Pd4AgB (space group Immm, #71) was studied in r²SCAN, where its L* value equals 83, its CIELAB red-green coordinate a* equals -1, its yellowness (b*) equals 5 and its chroma C* equals 5.
ZrV6Sn6 (space group P6/mmm, #191) was studied in r²SCAN, where its L* value equals 76, its CIELAB red-green coordinate a* equals 0.00, its yellowness (b*) equals 4 and its chroma C* equals 4.
Within r²SCAN, BaCu2As4 (space group Fddd, #70) is found to have a L* value of 71, a CIELAB red-green coordinate a* of -2, a yellowness (b*) of 3 and a chroma C* of 3.
La2PdSn8 (space group P4/mmm, #123) was studied in r²SCAN, where its L* value equals 87, its CIELAB red-green coordinate a* equals -1, its yellowness (b*) equals 5 and its chroma C* equals 5.
Y3Ir2 (space group R-3, #148) was studied in r²SCAN, where its L* value equals 79, its CIELAB red-green coordinate a* equals -1, its yellowness (b*) equals 2 and its chroma C* equals 2.
Within r²SCAN, Zr3Ag2 (space group I4/mmm, #139) is found to have a L* value of 80, a CIELAB red-green coordinate a* of -2, a yellowness (b*) of 3 and a chroma C* of 4.
Within r²SCAN, Hf6CuSn2 (space group P-62m, #189) is found to have a L* value of 77, a CIELAB red-green coordinate a* of -2, a yellowness (b*) of 5 and a chroma C* of 5.
CaPdPb (space group P-62m, #189) was studied in r²SCAN, where its L* value equals 82, its CIELAB red-green coordinate a* equals -6, its yellowness (b*) equals 9 and its chroma C* equals 11.
Within r²SCAN, Y8GaAs3Se4 (space group R-3m, #166) is found to have a L* value of 56, a CIELAB red-green coordinate a* of 4, a yellowness (b*) of -11 and a chroma C* of 11.
Within r²SCAN, TiZn6Al (space group Cmmm, #65) is found to have a L* value of 83, a CIELAB red-green coordinate a* of 1, a yellowness (b*) of 1 and a chroma C* of 1.
Within r²SCAN, ThRu3C (space group Pm-3m, #221) is found to have a L* value of 72, a CIELAB red-green coordinate a* of 2, a yellowness (b*) of -1 and a chroma C* of 3.
Ta2RhPd (space group I4/mmm, #139) was studied in r²SCAN, where its L* value equals 84, its CIELAB red-green coordinate a* equals -4, its yellowness (b*) equals 9 and its chroma C* equals 10.
Sr4NTe2 (space group I4/mmm, #139) was studied in r²SCAN+rVV10, where its L* value equals 42, its CIELAB red-green coordinate a* equals -3, its yellowness (b*) equals -12 and its chroma C* equals 12.
Within r²SCAN, CaMg9Al3 (space group C2/m, #12) is found to have a L* value of 92, a CIELAB red-green coordinate a* of 0.00, a yellowness (b*) of 0.00 and a chroma C* of 0.00.
Sr2MgAu4Ga3 (space group P-4m2, #115) was studied in r²SCAN, where its L* value equals 86, its CIELAB red-green coordinate a* equals 1, its yellowness (b*) equals 4 and its chroma C* equals 4.
Zr5AgGe3 (space group P63/mcm) was studied in r²SCAN, where its L* value equals 77, its CIELAB red-green coordinate a* equals -2, its yellowness (b*) equals 7 and its chroma C* equals 7.
Within r²SCAN, Sr3Cu4Ga4 (space group I-43m, #217) is found to have a L* value of 83, a CIELAB red-green coordinate a* of -7, a yellowness (b*) of 4 and a chroma C* of 8.
Within r²SCAN, ordered Zr2Sn0.5Si0.5C (space group P-6m2, #187) is found to have a L* value of 75, a CIELAB red-green coordinate a* of 1, a yellowness (b*) of -1 and a chroma C* of 1.
La6GeAs2Se3 (space group C2/m, #12) was studied in r²SCAN+rVV10, where its L* value equals 58, its CIELAB red-green coordinate a* equals -3, its yellowness (b*) equals -6 and its chroma C* equals 7.
Within r²SCAN, CoFeN2 (space group R3m) is found to have a L* value of 79, a CIELAB red-green coordinate a* of 0.00, a yellowness (b*) of 3 and a chroma C* of 3.
La3Zn4Si2 (space group C2/m, #12) was studied in r²SCAN, where its L* value equals 75, its CIELAB red-green coordinate a* equals -1, its yellowness (b*) equals 7 and its chroma C* equals 7.
Within r²SCAN, LaNi3Rh2 (space group Cmmm, #65) is found to have a L* value of 85, a CIELAB red-green coordinate a* of 0.00, a yellowness (b*) of 5 and a chroma C* of 5.
LaZrAs2 (space group R-3m, #166) was studied in r²SCAN, where its L* value equals 68, its CIELAB red-green coordinate a* equals -3, its yellowness (b*) equals 2 and its chroma C* equals 4.
Within r²SCAN, Ra2MgRuO6 (space group Fm-3m) is found to have a L* value of 60, a CIELAB red-green coordinate a* of 1, a yellowness (b*) of 1 and a chroma C* of 2.
Within r²SCAN, Ca2Au7Ga2 (space group C2/m, #12) is found to have a L* value of 85, a CIELAB red-green coordinate a* of -1, a yellowness (b*) of 10 and a chroma C* of 10.
ordered Zr0.75Ti0.25Sb (space group R3, #146) was studied in r²SCAN, where its L* value equals 74, its CIELAB red-green coordinate a* equals 1, its yellowness (b*) equals 3 and its chroma C* equals 3.
Within r²SCAN, NbV2Ga2 (space group P4/mbm) is found to have a L* value of 78, a CIELAB red-green coordinate a* of 1, a yellowness (b*) of 1 and a chroma C* of 1.
HfTi3P4 (space group P3m1) was studied in r²SCAN, where its L* value equals 75, its CIELAB red-green coordinate a* equals 3, its yellowness (b*) equals 3 and its chroma C* equals 5.
Within r²SCAN, LaPdAgSn2 (space group P4/nmm) is found to have a L* value of 75, a CIELAB red-green coordinate a* of 1, a yellowness (b*) of 6 and a chroma C* of 6.
ordered Hf0.5Ti0.5Al (space group P4/mmm, #123) was studied in r²SCAN, where its L* value equals 75, its CIELAB red-green coordinate a* equals 1, its yellowness (b*) equals 2 and its chroma C* equals 3.
Within r²SCAN, Ca2NiRuGe2 (space group P-4m2, #115) is found to have a L* value of 73, a CIELAB red-green coordinate a* of 4, a yellowness (b*) of 6 and a chroma C* of 7.
Within r²SCAN, WFeIr2 (space group Pmmm, #47) is found to have a L* value of 82, a CIELAB red-green coordinate a* of -1, a yellowness (b*) of -1 and a chroma C* of 1.